{"formula": "TiYC", "sg": "P4/nmm, No. 129", "case": "on the lattice of YTiO", "xc": "DFT-PBEsol", "calculated bandgap energy [eV]": 0.0}
{"formula": "Al3CuPt2", "sg": "P-3m1, No. 164", "xc": "EAM (force field)", "C11 [GPa]": 99.08, "C12 [GPa]": 80.25, "C13 [GPa]": 61.07, "C33 [GPa]": 161.9, "C44 [GPa]": -11.77}
{"formula": "InAl3Sb2As2", "sg": "P3m1", "xc": "DFT-HSE06", "calculated bandgap energy [eV]": 0.4}
{"formula": "MoCs2F5", "sg": "P4/mmm, No. 123", "xc": "r2SCAN+D3(BJ)-ATM", "remark": "not the ground state", "electron band mass [m_e]": 0.76}
{"formula": "Cd4SnSe2Te3", "sg": "R3m", "case": "on the lattice of Pb4SnSe2Te3", "xc": "DFT-r2SCAN", "lowest zone-center optical phonon frequency (negative if imaginary) [cm⁻¹]": -25.82}
{"formula": "PtSnZrS6", "sg": "P3m1, No. 156", "case": "+1.5% shear strain between [1-100] and [0001]", "xc": "optPBE-vdW", "strain-induced change in total energy [meV atom⁻¹]": 0.136, "shear stress [GPa]": 0.123}
{"formula": "Zn4Mg2S3Te3", "sg": "P3m1, No. 156", "xc": "DFT-PBEsol", "lowest zone-center optical phonon frequency (negative if imaginary) [cm⁻¹]": 24.26, "lattice thermal conductivity at 300 K, averaged over x, y and z [W/m·K]": 4.690, "in-plane (⊥ c) lattice thermal conductivity at 300 K [W/m·K]": 5.742, "lattice thermal conductivity (κxx + κyy + κzz)/3 at 300 K with one isotope per element [W/m·K]": 4.833}
{"formula": "In2Mg", "sg": "I4/mcm", "xc": "DFT-r2SCAN", "remark": "without LO-TO splitting", "maximum zone-center phonon frequency (no LO-TO splitting) [cm⁻¹]": 318}